Simulation summary

| crystal | system | theory | remark | result |
|---|---|---|---|---|
| ZnSe | Sn<sub>Zn</sub>, charge +2, atom: Se with 3 Zn at 2.55 Å and 1 Sn at 2.56 Å, 2.6 Å from the defect | r2SCAN ΔSCF | such values missed their lab check, which had only other elements | Se 3d core-level shift (CLS) referenced to the ideal bulk crystal 1.26 eV; initial-state contribution to the Se 3d core-level shift relative to the perfect crystal 1.44 eV; final-state term of the Se 3d CLS (referenced to the defect-free bulk) -0.18 eV |
| Si(111)-(2×2) with adatoms and rest atoms and 5.9 HBr nm⁻² adsorbed on the initially clean surface | simulation cell with a 1.53 nm² cross-section parallel to the surface | r2SCAN+rVV10 | a rebuilt layer, which a real surface needn't reach; from a provisional projection | ⟨ICOHP⟩ of H–Si bonds, added H bound to 1 Si -6.07 eV; average covalent bond order ICOBI between H and Si for newly added H bonded to 1 Si 0.92 |